Computed values

Crystal & Space group & Functional & Result \\
\hline
ErPt$_{4}$In & F$\bar{4}$3m & r²SCAN & 5d-projected local density of states at the Fermi level per eV per erbium atom 0.31; 5d-projected local density of states at the Fermi level per eV per platinum atom 0.46; 5s-projected local density of states at the Fermi level per eV per indium atom 0.060; 5p-projected local density of states at the Fermi level per eV per indium atom 0.62 \\
Mn$_{13}$FeSi$_{2}$O$_{22}$ & P$\bar{3}$m1 & r2SCAN+U & 3d-projected local density of states at the Fermi level per eV per manganese atom 0.25; 3d-projected local density of states at the Fermi level per eV per iron atom 0.14; 3p-projected local density of states at the Fermi level per eV per silicon atom 0.010; 2p-projected local density of states at the Fermi level per eV per oxygen atom 0.14 \\